First-principles data

zinc(II) oxide (P63mc, hexagonal), basal-plane full screw dislocation, Burgers vector 1/3⟨11-20⟩, line along ⟨11-20⟩, core structure: shuffle set, in the middle of a six-membered ring, dipole array with cores 16 Å apart by r²SCAN (remark: not checked against measurements) -> d_min(Zn-O) at the core 1.96 angstrom, maximum Zn–O bond length at the dislocation core 2.06 angstrom